Formula  Space group  System  Theory  Remark  Result
lanthanum lutetium aluminum oxide LaLuAl2O6  R32  -  r²SCAN  -  atomic volume 10.4 A^3/atom
cubic lead zirconate  -  -  MACE-MPA-0+D3(BJ) (machine-learned potential)  -  ΔE relative to Amm2 44.69 meV/atom
ZnIn2Te4 (zinc indium telluride)  -  2D sheet  GGA-PBE  doubtful  VBM depth below vacuum 5.80 eV
WS3 (tungsten trisulfide)  P4/ncc  -  GGA-PBE  doubtful  atomic volume 27.5 A^3/atom
SnGeN2  Ima2  (001) plane strained biaxially by -1%  PBE0@PBE  -  calculated minimum direct energy gap 2.809 eV
GeSb2Se4  -  2D sheet, +1.2% in-plane biaxial strain  rev-vdW-DF2  doubtful  E_vac − EF 5.15 eV
lutetium indium gallium oxide Lu2InGaO6  R3  -  SevenNet-l3i5 (machine-learned potential)  -  E_form -2.63 eV/atom
hafnium tantalum niobium carbide Hf2TaNbC4  Imma  Imma ordering, 46% unlike pairs  PET-MAD-S 1.6 (machine-learned potential)  -  energy difference ΔE with respect to the P2/m ordered configuration 0.177 meV/atom
vanadium tin sulfide VSn2S6  -  2D sheet, +2% in-plane biaxial strain  HSE  -  magnetization M 0.11 μB per atom
DyHf2Zr  Pmm2  -  PET-OMat-S (machine-learned potential)  without LO-TO splitting  top zone-centre optical mode 149 cm⁻¹
lead tin titanium oxide Pb3SnTi2O9  P-3m1  -  SevenNet-l3i5 (machine-learned potential)  -  Voigt–Reuss–Hill shear modulus 73.77 GPa; Young's modulus (Voigt–Reuss–Hill average) 183.9 GPa; elastic stiffness coefficient c11 238.8 GPa; elastic stiffness coefficient c12 85.56 GPa; elastic stiffness coefficient c13 65.11 GPa; elastic stiffness coefficient c33 191.0 GPa
hafnium platinum silicide Hf4PtSi3  Pm  (001) plane strained biaxially by +3%  GGA-PBEsol  -  electronic DOS in a window of about ±0.2 eV centered on the Fermi energy 0.608 states/eV per atom